## PbSn2La (space group P4/mmm)
MACE-MPA-0 (machine-learned potential) results
arithmetic mean of the Voigt and Reuss shear moduli: 22.21 GPa
polycrystalline Young's modulus (Hill): 58.47 GPa
highest zone-center phonon frequency of the computed cell: 121.4 1/cm
mixing energy relative to LaPb3 and LaSn3 in the Pm-3m structure: 9.842 meV/atom
isotropic Poisson ratio (VRH): 0.316
longitudinal acoustic velocity (polycrystalline average): 3.129 km/s

## RbCs3Cl2Br2 (space group I4/mmm)
PET-OMAD-S (machine-learned potential) results
arithmetic mean of the Voigt and Reuss shear moduli: 6.28 GPa
polycrystalline Young's modulus (Hill): 16.20 GPa
highest zone-center phonon frequency of the computed cell: 94.64 1/cm
mixing energy relative to Cs2ClBr and Rb2ClBr in the P4/mmm structure: 3.032 meV/atom
isotropic Poisson ratio (VRH): 0.291
longitudinal acoustic velocity (polycrystalline average): 2.467 km/s

## cadmium tin phosphide (CdSnP2) (space group R3m)
MACE-MPA-0 (machine-learned potential) results
arithmetic mean of the Voigt and Reuss shear moduli: 14.46 GPa
polycrystalline Young's modulus (Hill): 39.76 GPa
elastic stiffness c11: 79.85 GPa
elastic stiffness c12: 51.48 GPa
elastic stiffness c13: 32.02 GPa
elastic stiffness c33: 87.78 GPa

## Zn3Hg3STe5 (space group P3m1)
SevenNet-l3i5+D3(BJ) (machine-learned potential) results
arithmetic mean of the Voigt and Reuss shear moduli: 12.61 GPa
polycrystalline Young's modulus (Hill): 34.61 GPa
elastic stiffness c11: 60.08 GPa
elastic stiffness c12: 39.76 GPa
elastic stiffness c13: 31.15 GPa
elastic stiffness c33: 83.53 GPa

## GaIn5AsSb5 (space group Cm)
PET-OMat-S (machine-learned potential) results
arithmetic mean of the Voigt and Reuss shear moduli: 19.49 GPa
polycrystalline Young's modulus (Hill): 50.03 GPa
highest zone-center phonon frequency of the computed cell: 193.5 1/cm
mixing energy relative to Ga6AsSb5 and In6AsSb5 in the Cm structure: 15.68 meV/atom
isotropic Poisson ratio (VRH): 0.284
empirically estimated Vickers hardness: 2.943 GPa

## Ga2AlInSb4 (space group Pmm2)
MACE-MPA-0 (machine-learned potential) results
arithmetic mean of the Voigt and Reuss shear moduli: 23.04 GPa
polycrystalline Young's modulus (Hill): 59.40 GPa
highest zone-center phonon frequency of the computed cell: 287.8 1/cm
mixing energy relative to InGa3Sb4 and InAl3Sb4 in the Pmm2 structure: -1.137 meV/atom
isotropic Poisson ratio (VRH): 0.289
empirically estimated Vickers hardness: 3.479 GPa

## GaAl2B3N6 (space group Cm)
PET-OMat-S (machine-learned potential) results
arithmetic mean of the Voigt and Reuss shear moduli: 136.7 GPa
polycrystalline Young's modulus (Hill): 343.9 GPa
highest zone-center phonon frequency of the computed cell: 1018 1/cm
mixing energy relative to GaBN2 and AlBN2 in the R3m structure: -1.885 meV/atom
isotropic Poisson ratio (VRH): 0.258
empirically estimated Vickers hardness: 20.64 GPa

## GeBi2Se2Te2 (space group R-3m)
PET-OMat-S (machine-learned potential) results
arithmetic mean of the Voigt and Reuss shear moduli: 15.93 GPa
polycrystalline Young's modulus (Hill): 43.12 GPa
elastic stiffness c11: 73.08 GPa
elastic stiffness c12: 36.99 GPa
elastic stiffness c13: 39.39 GPa
elastic stiffness c33: 63.44 GPa